First-principles data

According to DFT-LDA, Nb2Sn2S7Se [P3m1] has a computed E_gap of 0.0 eV. At the r2SCAN meta-GGA level, Fe5Ga [C2/m] (magnetic ordering: ferromagnetic) shows a V/N of 12 A^3/atom. At the HSE06 hybrid DFT level, BeMg3S2Se2 [R3m] (-0.75% isotropic strain within the (10-10) plane) shows a c of 39.20 angstrom, a ρ of 2.864 g/cm³, a mean nearest-neighbor separation of 2.365 angstrom, a shortest bond length from Mg to its first coordination sphere of 2.422 angstrom, a maximum first-shell Mg–neighbour separation r_max of 2.536 angstrom and a lattice strain perpendicular to the (10-10) planes of 0.917 %. At the PET-OMAD-S (machine-learned potential) level, HfGeSi2O8 [P3] (+1.6% (0001) biaxial strain, out-of-plane dimension fixed) shows a total energy per atom referenced to zero strain of 1.417 meV/atom and an avg. in-plane stress (+ = tension) of 0.752 GPa.